{"compound": "one Ta atom on a free-standing 1H-MoS2 sheet with an O impurity on one S site of the upper surface", "system": "at the transition state for crossing the sheet", "method": "r2SCAN+rVV10", "distance of closest approach between Ta and Mo atoms [angstrom]": 2.57, "deformation energy, E_def, of the 2D sheet [eV]": 8.18}